amorphous Ga-Zn oxide (Ga:Zn = 1:2), Zn atom (with a share of the trapped electrons; neighbours O at 1.93, 2.04 and 2.05 Å; nearest metal Zn at 2.48 Å; 4.13 Å from the defect) at interstitial H (charge -1; as a hydroxyl; nearest metals Zn at 2.3 Å, Zn at 2.4 Å, Zn at 2.6 Å, Zn at 2.7 Å and Ga at 3.0 Å) / r2SCAN (remark: not checked against measurements; a learned potential made the glass; metals trap two of the electrons, and in HSE06 such forms are almost never as stable as charge +1; includes a lasting rearrangement of the glass; without the cell's charged background, about 0.2 eV higher per unit of positive charge; with the core hole its sign may differ) / initial-state ΔBE(Zn 1s) vs. the Zn mean in the defect-free film: 0.25 eV / initial-state ΔBE(Zn 1s) vs. the same atom without the defect: 0.80 eV
amorphous In-Ga-Zn oxide (In:Ga:Zn = 5:1:3), Zn atom (bonded to 5 O; 3.93 Å from the defect) at an O vacancy holding one H (charge -1; as H on metal; the missing O was bonded to 3 In and 1 Zn; nearest metals In at 2.0 Å, In at 2.0 Å, Zn at 2.3 Å, In at 2.5 Å and In at 3.7 Å) / r2SCAN (remark: not checked against measurements; a learned potential made the glass; it may ionize in a larger cell; metals trap two of the electrons, and in HSE06 such forms are almost never as stable as charge +1; without the cell's charged background, about 0.2 eV higher per unit of positive charge; with the core hole its sign may differ) / initial-state ΔBE(Zn 1s) vs. the Zn mean in the defect-free film: -0.05 eV / initial-state ΔBE(Zn 1s) vs. the same atom without the defect: -0.03 eV
melt-quenched amorphous InGaZnO4 (quench rate 3 K/ps), Zn atom (bonded to 4 O; to 5 O without the defect; 3.83 Å from the defect) at an O vacancy holding two H (charge +2; as one H on metal and a hydroxyl; the missing O was bonded to 2 In and 2 Zn; nearest metals In at 2.1 Å, In at 2.1 Å, Zn at 2.2 Å, Zn at 2.5 Å and Ga at 3.4 Å) / r2SCAN (remark: not checked against measurements; a learned potential made the glass; without the cell's charged background, about 0.2 eV higher per unit of positive charge; with the core hole its sign may differ) / initial-state ΔBE(Zn 1s) vs. the Zn mean in the defect-free film: 0.34 eV / initial-state ΔBE(Zn 1s) vs. the same atom without the defect: 0.49 eV
amorphous 2:1:2 indium-gallium-zinc oxide, Zn atom (neighbours O at 1.93, 1.94 and 1.97 Å; H at 1.63 Å; nearest metal Zn at 3.06 Å; 1.63 Å from the defect) at interstitial H (charge -1; as H on metal; nearest metals Zn at 1.6 Å, In at 1.9 Å, Ga at 3.4 Å, Zn at 3.5 Å and Zn at 3.5 Å) / r2SCAN (remark: not checked against measurements; a learned potential made the glass; usually not the lowest form at this charge; without the cell's charged background, about 0.2 eV higher per unit of positive charge; with the core hole its sign may differ) / initial-state ΔBE(Zn 1s) vs. the Zn mean in the defect-free film: 0.63 eV / initial-state ΔBE(Zn 1s) vs. the same atom without the defect: 0.59 eV
amorphous In-Zn-O with In:Zn = 1:2, Zn atom (bonded to 4 O and 1 H; to 4 O without the defect; 1.87 Å from the defect) at an O vacancy holding one H (charge +1; as H on metal; the missing O was bonded to 3 In and 2 Zn; nearest metals Zn at 1.9 Å, In at 2.1 Å, In at 2.5 Å, In at 2.7 Å and Zn at 2.7 Å) / r2SCAN (remark: not checked against measurements; a learned potential made the glass; without the cell's charged background, about 0.2 eV higher per unit of positive charge; with the core hole its sign may differ) / initial-state ΔBE(Zn 1s) vs. the Zn mean in the defect-free film: 0.10 eV / initial-state ΔBE(Zn 1s) vs. the same atom without the defect: 0.06 eV
amorphous Ga-Zn oxide (Ga:Zn = 1:5), Zn atom (bonded to 4 O; 3.46 Å from the defect) at an O vacancy (charge 0; the missing O was bonded to 1 Ga and 3 Zn; nearest metals Zn at 1.4 Å, Zn at 1.8 Å, Zn at 1.9 Å, Ga at 3.0 Å and Zn at 3.4 Å) / r2SCAN (remark: not checked against measurements; a learned potential made the glass; includes a lasting rearrangement of the glass; with the core hole its sign may differ) / initial-state ΔBE(Zn 1s) vs. the Zn mean in the defect-free film: -0.05 eV / initial-state ΔBE(Zn 1s) vs. the same atom without the defect: -0.09 eV
amorphous In-Zn-O with In:Zn = 1:5, Zn atom (bonded to 4 O; 2.72 Å from the defect) at interstitial H (charge -1; as a hydroxyl; nearest metals Zn at 2.4 Å, Zn at 2.4 Å, Zn at 2.4 Å, Zn at 2.6 Å and Zn at 2.7 Å) / r2SCAN (remark: not checked against measurements; a learned potential made the glass; metals trap two of the electrons, and in HSE06 such forms are almost never as stable as charge +1; includes a lasting rearrangement of the glass; without the cell's charged background, about 0.2 eV higher per unit of positive charge; with the core hole its sign may differ) / initial-state ΔBE(Zn 1s) vs. the Zn mean in the defect-free film: 0.44 eV / initial-state ΔBE(Zn 1s) vs. the same atom without the defect: 0.39 eV
amorphous In-Zn oxide (In:Zn = 1:3), Zn atom (bonded to 4 O; 3.99 Å from the defect) (the higher in shift of 2 such) at an O vacancy with one H 3.0 Å away (charge -1; as H on metal; the missing O was bonded to 1 In and 3 Zn; the metals nearest to the vacant site are Zn at 1.4 Å, Zn at 1.5 Å, In at 2.1 Å, Zn at 2.5 Å and Zn at 3.2 Å) / r2SCAN (remark: not checked against measurements; a learned potential made the glass; it may ionize in a larger cell; metals trap two of the electrons, and in HSE06 such forms are almost never as stable as charge +1; without the cell's charged background, about 0.2 eV higher per unit of positive charge; with the core hole its sign may differ) / initial-state ΔBE(Zn 1s) vs. the Zn mean in the defect-free film: 0.05 eV / initial-state ΔBE(Zn 1s) vs. the same atom without the defect: -0.07 eV